DFT results

[r2SCAN+rVV10//rev-vdW-DF2] Ru(10-15) with adsorbed CHCHC(CCH)CHC (remark: the same calculation in rev-vdW-DF2 missed its lab check): formation energy ΔE_f with respect to gaseous CH4 and H2 = 7.00 eV
[PBEsol on r2SCAN+rVV10 geometries] a shorted capacitor of wurtzite Al0.67Sc0.33N (0001) between Pt(111) electrodes, 8 cation planes thick, ordered alloy with zigzag chains of the rarer cation, fcc Pt strained to fit the film, abrupt single-domain model, with 1/3 N removed and 1/3 O added for each outermost cation at its top interface, polarized away from the top interface (remark: not checked against measurements): out-of-plane internal field E_int in the film (positive if parallel to the polarization) = 0.9 MV/cm